Simulation summary

Compound  System  Method  Remark  Result
gaseous IrCl(OH)⁺  singlet, cation of: chloro(hydroxo)iridium  ωB97X-D3(BJ)  a ground state's spin is unsure  Hirshfeld charge on Ir 0.62 e; Hirshfeld charge on Cl 0.20 e; Hirshfeld charge of the hydroxo ligand 0.18 e
extra aluminum atom in H-free silicon oxycarbide glass containing 9% C  q = +1, EF = Eg/2 above the VBM, average of the lowest-energy sites of all cells  DD-PBE0 on r2SCAN geometries  not checked against measurements; the glass is a bond-switching model; the glass settled further in some cells  incorporation energy relative to an isolated Al atom -3.20 eV